DFT results

## quartz (SiO2) (space group P3_221), defect pair of K at an interstitial site and a C substitutional on Si, charge 0, C1 symmetry, local vibrational mode: the 3rd highest of 3, in a phonon gap
r²SCAN results
remark: its lab check passed, but had no case like this; may lie within the host's longitudinal optical band
isotope shift of the harmonic wavenumber (¹³C in place of ¹²C at the defect's C): -4.3 cm-1

## 4H-SiC, defect pair of a Si antisite on the C site and a Cl substitutional on C, 4H polytype, charge +3, C1 symmetry, local vibrational mode: the highest of 2, in a phonon gap
r²SCAN results
remark: its lab check passed, but had no case like this
isotope shift of the harmonic wavenumber (³⁰Si in place of ²⁸Si at the defect's Si): -9.6 cm-1

## beta-Si3N4 (space group P63/m), B on Si's site next to interstitial H, charge 0, C1 symmetry, local vibrational mode: the 4th highest of 4, in a phonon gap
r²SCAN results
remark: its lab check passed, but had no case like this; may lie within the host's longitudinal optical band
isotope shift of the harmonic wavenumber (D in place of the defect's H): -13.4 cm-1
harmonic H/D wavenumber ratio (D in place of the defect's H): 1.018

## Si, defect pair of H at an interstitial site and a Pt substitutional, charge 0, Cs symmetry, local vibrational mode: the highest of 3, mainly a stretch of Pt-H
r²SCAN results
isotope shift of the harmonic wavenumber (D in place of the defect's H): -579.2 cm-1
harmonic H/D wavenumber ratio (D in place of the defect's H): 1.411

## m-HfO2, defect pair of an In substitutional on Hf and a C substitutional on O, charge +3, at a 3-fold site of O, C1 symmetry, local vibrational mode: the highest of 3
r²SCAN results
remark: its lab check passed, but had no case like this; the structure may be metastable in r2SCAN
isotope shift of the harmonic wavenumber (¹³C in place of ¹²C at the defect's C): -29.1 cm-1
isotope shift of the harmonic wavenumber (¹⁸O in place of ¹⁶O at an O 1.40 Å from the defect's C): -9.3 cm-1

## monoclinic ZrHfO4 (space group Pc), defect pair of the O self-interstitial and H at an interstitial site, polar orthorhombic phase, Hf and Zr in alternate (001) planes, charge -3, C1 symmetry, local vibrational mode: the 2nd highest of 4
r²SCAN results
isotope shift of the harmonic wavenumber (D in place of the defect's H): -339.5 cm-1
harmonic H/D wavenumber ratio (D in place of the defect's H): 1.378